Simulation summary

r2SCAN+rVV10 predicts that the etch step (*Ge)2(*SiH)GeH + Cl2(g) → (*Ge)2GeHCl + *SiHCl (Cl2 breaking the Ge-Si dimer bond) on Si0.5Ge0.5(100)-(2×1) slab with every dimer atom bonded to a single H (1.22 nm² surface cell) (remark: not checked against measurements; one random arrangement of the alloy) has an energy of adsorption before the reaction step (negative if bound) of -0.25 eV and a reaction energy from the separated reactants to the product of -3.28 eV.
HSE06-D3(BJ)//r2SCAN+rVV10 with a ωB97M-V cluster correction gives the reaction Si2H6(g) + H* → Si2H5* + H2(g) (exchange with a surface group; the molecule's Si atom gives one of its own H atoms to the leaving group, and takes the surface's) at a surface Si atom on Si(111) with hydrogen termination (1.15 nm² supercell) (remark: not checked against measurements) an energy change on reactant adsorption (adsorbed minus separated) of -0.30 eV, a reaction energy with reactants and products at infinite separation of -0.30 eV, a reaction energy from isolated reactants to adsorbed products (before desorption) of -0.35 eV and a desorption energy of the gas-phase product of 0.05 eV.
HSE06-D3(BJ)//r2SCAN+rVV10 with a CCSD(T) cluster correction predicts that the etch step (*O)2SiF2 + MeOH(g) → (*O)SiF2(OCH3) + *OH (MeOH breaking the Si-O back bond) on OH-terminated α-quartz SiO2(0001) (geminal silanols, 9.7 OH/nm²) (1.44 nm² surface cell) (remark: not checked against measurements) has an energy change on adsorption of the intact reactant (negative if bound) of -0.78 eV and a reaction energy from separated reactants to product of -0.17 eV.